Computed values

When NiAgSn$_6$ (R$\bar{3}$) is calculated with HSE06, the calculated band gap is 0.00 eV. When ordered Mg$_{0.5}$Cd$_{0.5}$Te (Pmn2$_1$) is calculated with PBEsol, the volume is 33.8 Å³ per atom.